{"compound": "1T-SnSSe", "system": "biaxially strained by -0.5% in the (0001) plane", "method": "PBE+D3(BJ)", "energy relative to the unstrained structure [meV per atom]": 0.488, "avg. in-plane stress (+ = tension) [GPa]": -0.658}
{"compound": "ordered In0.5Al0.5As0.5Sb0.5", "space_group": "No. 156", "system": "biaxially strained by +1.5% in the (10-10) plane", "method": "PBEsol", "remark": "without LO-TO splitting", "maximum zone-center phonon frequency (no LO-TO splitting) [cm⁻¹]": 330}
{"compound": "Al5InGa2P2As6", "space_group": "Pm", "method": "HSE06@PBE", "calculated Eg [eV]": 1.9}
{"compound": "TaNb2Si3C6", "space_group": "No. 156", "method": "PBE", "electronic DOS in a window of about ±0.4 eV centered on the Fermi energy [states/eV per atom]": 0.278}
{"compound": "LaTiPt2", "space_group": "No. 225", "method": "PBE", "remark": "not the ground state; doubtful", "max. atomic spin moment ms [μ_B]": 0.937}
{"compound": "GeSi2N4", "space_group": "No. 6", "system": "[100] axis strained uniaxially by -3%", "method": "PBEsol", "d_max from Ge to its first coordination shell [Å]": 1.826, "average lateral strain [%]": 0.854}
{"compound": "TlZnLaMoO6", "space_group": "No. 216", "method": "PET-OMat-S (machine-learned potential)", "remark": "without LO-TO splitting", "maximum zone-center phonon frequency (no LO-TO splitting) [cm⁻¹]": 771}
{"compound": "PbSc4Te7", "space_group": "P-3m1", "method": "PET-OMAD-S (machine-learned potential)", "remark": "doubtful: it includes the strain energy of another functional's geometry", "enthalpy of formation [eV/atom]": -1.0}